Simulation summary

## InGaZnO4 in a low-density amorphous state at 5.53 g/cm³, Zn atom (with a share of the trapped electrons; neighbours O at 1.94, 1.98 and 2.13 Å; nearest metal In at 2.52 Å; 2.7 Å from the defect) at an O vacancy holding one H (charge -1; as H on metal; the missing O was bonded to 1 In, 2 Ga and 1 Zn; nearest metals Ga at 1.8 Å, In at 2.5 Å, Ga at 2.5 Å, Zn at 2.7 Å and Zn at 2.9 Å)
DFT-r2SCAN results
remark: not checked against measurements; a learned potential made the glass; it may ionize in a larger cell; metals trap two of the electrons, and in HSE06 such forms are almost never as stable as charge +1; includes a lasting rearrangement of the glass; without the cell's charged background, about 0.2 eV higher per unit of positive charge; with the core hole its sign may differ
initial-state Zn 1s core-level shift (CLS) from the mean Zn binding energy in the defect-free film: 0.32 eV
Zn 1s binding energy shift without final-state effects, relative to the same atom in the absence of the defect: 0.10 eV